When Fe$_7$Cr$_6$ (R$\bar{3}$m) is calculated with DFT-r2SCAN (remark: doubtful), the net magnetization is 1.67 μB/atom. When Fe$_5$In$_2$Si (Fmmm) is calculated with DFT-PBEsol (remark: not the ground state), the net magnetization is 0.00 μB/atom. We ran DFT (LDA) on SnZrVS$_6$ (P3m1) and found that its net magnetization is 0.11 μB/atom. We ran DFT-HSE06 on CuCo$_7$ (P$\bar{6}$m2) (remark: doubtful: the cell isn't fully relaxed) and found that its net magnetization is 1.80 μB/atom. When Li$_4$MnVP$_3$O$_{12}$ (P1) is calculated with PBEsol+SOC, the net magnetization is 0.33 μB/atom. We ran DFT-HSE06 on Nd2CuO4 (I4/mmm) (remark: doubtful) and found that its net magnetization is 0.71 μB/atom. We ran TASK on NaLi$_2$CrO$_4$ (I$\bar{4}$2m) (pressure: 2.5 GPa) and found that its net magnetization is 0.12 μB/atom. We ran DFT-PBEsol on Hf$_2$ZrMoO$_8$ (P$\bar{4}$2m) and found that its net magnetization is 0.17 μB/atom.